Compound  Symmetry  System  Method  Remark  Electron affinity (EA) [eV]  measured
tantalum pentoxide (Ta2O5)  No. 12  (100) face, outermost layer O, subsurface TaO, from the bulk band edges  hybrid DFT (HSE06)  -  4.1  Ta2O5 (phase not stated): electron affinity = 3.3 eV
Ag2BeSiS4  I-4  (112) surface, ending in half a plane of S over Ag2BeSi, from the bulk band edges  DFT (r2SCAN)  -  3.3  -
zinc manganese oxide (Zn3Mn3O8)  No. 12  (001) face, outermost layer Zn, subsurface O, from the bulk band edges  DFT (r2SCAN)  -  5.2  -
silver iron tin sulfide (Ag2FeSnS4)  No. 121  (110) face, outermost layer Ag2S2, subsurface FeSnS2, from the bulk band edges  hybrid DFT (HSE06)  -  5.0  -
Dy1 I1 S1 (001)  No. 59  outermost layer I, subsurface Dy, from the bulk band edges  hybrid DFT (HSE06)  4f levels left out  3.7  -
rubidium calcium bromide (RbCaBr3)  No. 62  (010) face, outermost layer RbBr, subsurface Br, from the bulk band edges  hybrid DFT (HSE06)  -  0.8  -
K1 S2 Sb1 (110)  No. 15  outermost layer K, subsurface S, from the bulk band edges  r²SCAN+rVV10  -  2.2  -
Ba3 O11 Te4 (010)  No. 2  outermost layer Ba, subsurface O, from the bulk band edges  DFT (r2SCAN)  -  1.1  -
C7H6NNaO3S2 (012)  No. 19  outermost layer O (out of NaHOS), subsurface H, H, H, NaHS (out of NaHOS) and HO, from the bulk band edges  r²SCAN+rVV10  -  3.4  -
silver platinum fluoride (Ag2PtF6)  No. 148  (0001) face, outermost layer 3 F, subsurface Ag, from the bulk band edges  hybrid DFT (HSE06)  -  4.5  -
double perovskite CaFeTi2O6 (100)  -  outermost layer 3 O, subsurface O, from the bulk band edges  r²SCAN+U  -  4.2  -
As2 O6 Sr1 (10-11)  No. 162  outermost layer 2 O, subsurface As, from the bulk band edges  hybrid DFT (HSE06)  -  3.2  -
CrVO4-type vanadium(III) phosphate (001)  -  outermost layer half a plane of V, subsurface O, from the bulk band edges  r²SCAN+U  -  3.7  -
Bi6SeO12  R-3  (11-20) surface, ending in Bi over O and BiO, from the bulk band edges  DFT (r2SCAN)  -  2.6  -
tellurium (Te)  No. 148  (02-21) face, outermost layer Te, subsurface Te, from the bulk band edges  r²SCAN+rVV10  -  4.4  Te (P3121): electron affinity = 4.6 eV
Cl5 N1 Si2 (011)  No. 14  outermost layer Cl, subsurface Cl, Cl, Cl and Si2Cl, from the bulk band edges  hybrid DFT (HSE06)  -  1.7  -
Ge1 S7 Sb4 (103)  No. 11  outermost layer S, subsurface S, half a plane of Ge2S2, Sb, Sb, S, Sb and S, from the bulk band edges  hybrid DFT (HSE06)  -  4.2  -
Cs3NaPt2(CN)8·3H2O (010)  No. 15  outermost layer Pt2C8N6, subsurface 2 N, from the bulk band edges  r²SCAN+rVV10  -  4.1  -
silver magnesium fluoride (AgMgF3)  No. 167  (11-20) face, outermost layer 2 F, subsurface F, from the bulk band edges  DFT (r2SCAN)  -  4.2  -
Cd4 Se3 Te1 (210)  No. 215  outermost layer half a plane of Se, subsurface Cd, Te (out of TeSe) and Cd, from the bulk band edges  hybrid DFT (HSE06)  -  5.2  -
Ca5 Ge1 Se6 (131)  No. 12  outermost layer Ca5 Ge1 Se6, subsurface Ca5 Ge1 Se6, from the bulk band edges  hybrid DFT (HSE06)  -  2.1  -
Cu2MgGeSe4  I-42m  (001) surface, ending in half a plane of Cu over 2 Se, from the bulk band edges  DFT (r2SCAN)  -  4.4  -
indium gallium nitride (InGa3N4)  No. 8  (11-1) face, outermost layer Ga2N2, subsurface InGaN2, from the bulk band edges  DFT (r2SCAN)  -  4.6  -
barium erbium ruthenium oxide (Ba4ErRu3O12)  No. 8  (010) face, outermost layer half a plane of O, subsurface half a plane of O and Ba4ErRu3O4, from the bulk band edges  DFT (r2SCAN)  4f levels left out  4.5  -
S2 Sc2 Se1 (011)  No. 71  outermost layer S, subsurface Sc, from the bulk band edges  hybrid DFT (HSE06)  -  4.3  -
sillimanite (Al2SiO5)  -  (001) face, outermost layer AlSiO2, subsurface 2 O, from the bulk band edges  hybrid DFT (HSE06)  -  2.6  -
yttrium scandium sulfide (YScS3)  No. 62  (100) face, outermost layer 2 S, subsurface Y, from the bulk band edges  DFT (r2SCAN)  -  3.9  -
sarcopside-type nickel phosphate (100)  -  outermost layer O, subsurface NiPO2, from the bulk band edges  r²SCAN+U  -  4.3  -
In2BP3O12  P63/m  (10-11) surface, ending in half a plane of O over P, from the bulk band edges  DFT (r2SCAN)  -  3.5  -
O9 P2 V1 Zn2 (310)  No. 108  outermost layer O, subsurface O, O and ZnOP, from the bulk band edges  hybrid DFT (HSE06)  -  3.9  -
Bi2 Mg6 N1 P1 (100)  No. 225  outermost layer half a plane of Bi, subsurface Mg, from the bulk band edges  hybrid DFT (HSE06)  -  3.5  -
Y3Cu3Sb4  I-43d  (100) surface, ending in half a plane of Y2Cu2 over 2 Sb, from the bulk band edges  DFT (r2SCAN)  -  3.6  -